LaPd2O3 [Pmmn] by r²SCAN → density 7.50 g/cm³, decomposition energy (negative if stable) 251 meV/atom, E_coh per atom 5.09 eV per atom, DOS at E_F 0.30 per eV per atom
L10 MnPd by r²SCAN → density 9.09 g/cm³, decomposition energy (negative if stable) -79 meV/atom, E_coh per atom 4.21 eV per atom, DOS at E_F 0.12 per eV per atom
Cs2NaInSb2 [Ibam] by r2SCAN+rVV10 → density 4.65 g/cm³, decomposition energy (negative if stable) -74 meV/atom, E_coh per atom 2.47 eV per atom
Na2PdV2O7 [C2/c] by r2SCAN+rVV10 → density 4.00 g/cm³, decomposition energy (negative if stable) 35 meV/atom, E_coh per atom 5.20 eV per atom
LaAl4Sb5 [P3m1] by r²SCAN → density 4.64 g/cm³, decomposition energy (negative if stable) 35 meV/atom, E_coh per atom 3.59 eV per atom, DOS at E_F 0.09 per eV per atom
MgTe2 [Pnnm] by r2SCAN+rVV10 → density 5.15 g/cm³, decomposition energy (negative if stable) 45 meV/atom, E_coh per atom 2.93 eV per atom
BaAcScZrO6 [C2/m] by DFT-LDA → density 7.23 g/cm³, decomposition energy (negative if stable) 13 meV/atom
PdTe3 [Im-3m] by r2SCAN+rVV10 → density 7.85 g/cm³, E_coh per atom 3.04 eV per atom, DOS at E_F 0.541 per eV per atom
Fe2Ga [P-3m1] by r²SCAN → density 8.11 g/cm³, decomposition energy (negative if stable) 5 meV/atom, E_coh per atom 4.17 eV per atom, DOS at E_F 0.31 per eV per atom
CsCl-type CsH [Pm-3m] by r²SCAN → density 4.01 g/cm³, E_coh per atom 1.75 eV per atom; vs expt.: CsH (Fm-3m): cohesive energy = 82.7 kcal/mol (298 K); CsH (rock salt, Fm-3m): density = 3.42 g/cm³ (direct determination)
VIrGe [F-43m] by r²SCAN → density 10.72 g/cm³, decomposition energy (negative if stable) -114 meV/atom
ordered Sr2.5Ca0.5SnSe2S2 [Cm] by r2SCAN+rVV10 → density 4.33 g/cm³, decomposition energy (negative if stable) 25 meV/atom, E_coh per atom 4.56 eV per atom
Li2ZnZrSb8O16 [C222] by r2SCAN+rVV10 → density 5.43 g/cm³, E_coh per atom 4.61 eV per atom
Gd2Mn2Ni5Cu3 [P2/m] by r²SCAN → density 8.69 g/cm³, decomposition energy (negative if stable) 10 meV/atom, E_coh per atom 4.38 eV per atom, DOS at E_F 0.44 per eV per atom
K3SbSe3 [P213] by r2SCAN+rVV10 → density 3.45 g/cm³, decomposition energy (negative if stable) -93 meV/atom, E_coh per atom 3.08 eV per atom
CsYMnSe3 [Cmcm] by r2SCAN+rVV10 → density 4.70 g/cm³, decomposition energy (negative if stable) -8 meV/atom, E_coh per atom 4.48 eV per atom
KMoO2 [R-3m] by r2SCAN+U → density 5.03 g/cm³, decomposition energy (negative if stable) 5 meV/atom
HgGa2Al2 [R-3m] by r2SCAN+rVV10 → density 7.09 g/cm³, decomposition energy (negative if stable) 122 meV/atom, E_coh per atom 2.74 eV per atom, DOS at E_F 0.37 per eV per atom
Zr5N4 [I4/m] by r²SCAN → density 7.02 g/cm³, decomposition energy (negative if stable) 5 meV/atom, E_coh per atom 7.05 eV per atom, DOS at E_F 0.52 per eV per atom
HfNbN [P4/mmm] by GGA-PBEsol → density 11.60 g/cm³, decomposition energy (negative if stable) 22 meV/atom, DOS at E_F 0.61 per eV per atom
Cu2(BF4)F3 [P-1] by r2SCAN+U+rVV10 → density 3.68 g/cm³, decomposition energy (negative if stable) 42 meV/atom
Li4MgZn12Ga12 [I-43m] by r²SCAN → density 6.13 g/cm³, decomposition energy (negative if stable) 70 meV/atom, E_coh per atom 2.15 eV per atom, DOS at E_F 0.24 per eV per atom
FeCo3Ni4 [I4/mmm] by r²SCAN → density 9.01 g/cm³, decomposition energy (negative if stable) 15 meV/atom, E_coh per atom 4.74 eV per atom, DOS at E_F 0.47 per eV per atom
Sr3Ca6Sn2GeS12 [P3m1] by r2SCAN+rVV10 → density 3.41 g/cm³, decomposition energy (negative if stable) 32 meV/atom, E_coh per atom 4.75 eV per atom